silver gold silicide AgAu5Si (#123)
functional: r2SCAN meta-GGA
average Bader volume of Ag: 15.5 Å^3
average Bader volume of Au: 19.4 Å^3
average Bader volume of Si: 10.3 Å^3

strontium aluminum silicide Sr3Al2Si3 (#63)
functional: r2SCAN meta-GGA
average Bader volume of Sr: 20.8 Å^3
average Bader volume of Al: 17.4 Å^3
average Bader volume of Si: 36.3 Å^3

lanthanum magnesium silicide La12MgSi5 (#71)
functional: r2SCAN meta-GGA
average Bader volume of La: 30.8 Å^3
average Bader volume of Mg: 39.7 Å^3
average Bader volume of Si: 30.4 Å^3

LaCu4GeP2 (#129)
functional: r2SCAN meta-GGA
average Bader volume of La: 19.9 Å^3
average Bader volume of Cu: 13.1 Å^3
average Bader volume of Ge: 17.1 Å^3
average Bader volume of P: 18.4 Å^3

barium tin antimonide Ba4SnSb (#141)
functional: r2SCAN meta-GGA
average Bader volume of Ba: 36.6 Å^3
average Bader volume of Sn: 75.2 Å^3
average Bader volume of Sb: 67.8 Å^3

Zn11GaSn (C2/m)
functional: r2SCAN meta-GGA
average Bader volume of Zn: 15.1 Å^3
average Bader volume of Ga: 16.5 Å^3
average Bader volume of Sn: 24.1 Å^3

Y3Pd2Sn3 (P-62m)
functional: r2SCAN meta-GGA
average Bader volume of Y: 15.8 Å^3
average Bader volume of Pd: 25.0 Å^3
average Bader volume of Sn: 30.2 Å^3

rubidium zinc fluoride Rb2Zn2F7 (#65)
functional: r2SCAN meta-GGA
average Bader volume of Rb: 25.9 Å^3
average Bader volume of Zn: 9.3 Å^3
average Bader volume of F: 15.5 Å^3

intermetallic TiPd6Zn5 (#10)
functional: r2SCAN meta-GGA
average Bader volume of Ti: 9.5 Å^3
average Bader volume of Pd: 17.1 Å^3
average Bader volume of Zn: 11.6 Å^3

intermetallic LaRh3Zn2 (#191)
functional: r2SCAN meta-GGA
average Bader volume of La: 21.1 Å^3
average Bader volume of Rh: 19.1 Å^3
average Bader volume of Zn: 12.5 Å^3

Rb2NaRhH6 (P-3m1)
functional: r2SCAN meta-GGA
average Bader volume of Rb: 30.2 Å^3
average Bader volume of Na: 10.8 Å^3
average Bader volume of Rh: 18.0 Å^3
average Bader volume of H: 12.8 Å^3

intermetallic Ti5Fe7 (#164)
functional: r2SCAN meta-GGA
average Bader volume of Ti: 11.3 Å^3
average Bader volume of Fe: 15.3 Å^3

K2Cu2US4 (C2/m)
functional: r2SCAN meta-GGA
average Bader volume of K: 21.0 Å^3
average Bader volume of Cu: 13.1 Å^3
average Bader volume of U: 19.3 Å^3
average Bader volume of S: 28.5 Å^3

titanium tin fluoride TiSnF6 (#12)
functional: r2SCAN meta-GGA
average Bader volume of Ti: 6.5 Å^3
average Bader volume of Sn: 20.5 Å^3
average Bader volume of F: 16.7 Å^3

ordered K0.5Li0.5FeP (#99)
functional: r2SCAN meta-GGA
average Bader volume of K: 23.0 Å^3
average Bader volume of Li: 4.4 Å^3
average Bader volume of Fe: 12.2 Å^3
average Bader volume of P: 31.2 Å^3

intermetallic NiPdGaAl (#99)
functional: r2SCAN meta-GGA
average Bader volume of Ni: 15.1 Å^3
average Bader volume of Pd: 18.8 Å^3
average Bader volume of Ga: 12.3 Å^3
average Bader volume of Al: 6.2 Å^3

cesium actinium zinc selenide CsAcZnSe3 (#63)
functional: r2SCAN+rVV10
average Bader volume of Cs: 39.5 Å^3
average Bader volume of Zn: 15.5 Å^3
average Bader volume of Ac: 25.4 Å^3
average Bader volume of Se: 40.9 Å^3

intermetallic MgPd2 (#139)
functional: r2SCAN meta-GGA
average Bader volume of Mg: 5.3 Å^3
average Bader volume of Pd: 20.3 Å^3

La2Sc2Ge2H (#139)
functional: r2SCAN meta-GGA
average Bader volume of La: 26.4 Å^3
average Bader volume of Sc: 12.6 Å^3
average Bader volume of Ge: 34.2 Å^3
average Bader volume of H: 8.9 Å^3

ordered ScHf1.5Ti0.5N3 (#12)
functional: r2SCAN meta-GGA
average Bader volume of Sc: 8.7 Å^3
average Bader volume of Hf: 10.7 Å^3
average Bader volume of Ti: 8.9 Å^3
average Bader volume of N: 12.7 Å^3

niobium telluride NbTe4 (#130)
functional: r2SCAN+rVV10
average Bader volume of Nb: 14.9 Å^3
average Bader volume of Te: 33.3 Å^3

rubidium gadolinium chromium oxide Rb5GdCr4O16 (#10)
functional: r2SCAN meta-GGA
average Bader volume of Rb: 24.1 Å^3
average Bader volume of Gd: 15.5 Å^3
average Bader volume of Cr: 7.1 Å^3
average Bader volume of O: 16.6 Å^3

yttrium scandium sulfide Y4ScS7 (#8)
functional: r2SCAN meta-GGA
average Bader volume of Y: 14.6 Å^3
average Bader volume of Sc: 10.6 Å^3
average Bader volume of S: 28.0 Å^3

C6H4Cl2N2Ni (#62)
functional: r2SCAN+rVV10
average Bader volume of Ni: 9.8 Å^3
average Bader volume of C: 10.3 Å^3
average Bader volume of N: 18.2 Å^3
average Bader volume of H: 6.0 Å^3
average Bader volume of Cl: 25.9 Å^3